In3PAs2 (P21), Ge replacing In (site 2 of 3), sublattice concentration 1/12; DFT (LDA) (remark: doubtful: it includes the strain energy of another functional's geometry); substitution energy E_sub 1.06 eV
BaAl (R-3m), Tl substituting for Al, 1 in 14; DFT-HSE06; substitution energy E_sub -0.09 eV
PtTe (platinum telluride) (R-3m), Cr replacing Pt, sublattice concentration 1/14; OFR2 (remark: doubtful: it includes the strain energy of another functional's geometry); substitution energy E_sub 0.98 eV
Ti-Ta-W compound TiTa6W (Pm-3), Mo replacing W, sublattice concentration 1/4; DFT-PBEsol; substitution energy E_sub -0.02 eV